First-principles data

Within PBEsol on HSE06 geometries, Mg on Si's site next to N on C's site in 4H-SiC (space group P63mc) (4H polytype, charge +1, spin 1, on the hexagonal site of C and the quasi-cubic site of Si, about Cs symmetry, nucleus: C with 3 Si at 1.85 to 1.87 Å and 1 Mg at 2.13 Å, with the most spin, mean of 2 alike) is found to have an isotropic ¹³C hyperfine coupling constant of 10.1 MHz, a b(¹³C) (where A∥ = a + 2b) of 14.0 MHz and a net unpaired spin inside the atomic Voronoi polyhedron of 0.312 electrons.

Within DD-PBE0 on HSE06 geometries, a defect pair of nitrogen on a lattice site and nitrogen on a lattice site (N_C–N_C) in diamond (C) (charge +1, spin 1/2, about D3d symmetry, nucleus: C with 4 C at 1.53 to 1.54 Å, 2.37 Å from the atom with the most spin, mean of 6 alike) is found to have an isotropic ¹³C hyperfine coupling constant of 12.4 MHz, a b(¹³C) (where A∥ = a + 2b) of 2.23 MHz and a net unpaired spin inside the atomic Voronoi polyhedron of 0.016 electrons.

Within HSE06, a defect pair of a calcium-for-aluminum substitution and a carbon-for-nitrogen substitution (Ca_Al–C_N) in wurtzite AlN (space group P63mc, no. 186) (charge -1, spin 1/2, about C3v symmetry, nucleus: C with 3 Al at 1.92 Å and 1 Ca at 2.25 Å, part of the defect and with the most spin) is found to have an isotropic ¹³C hyperfine coupling constant of 41.5 MHz, a b(¹³C) (where A∥ = a + 2b) of 62.9 MHz, a net unpaired spin inside the atomic Voronoi polyhedron of 0.710 electrons, a s-projected spin magnetization within the atom's PAW sphere of 0.018 electrons and a PAW-sphere p spin population of the atom of 0.353 electrons.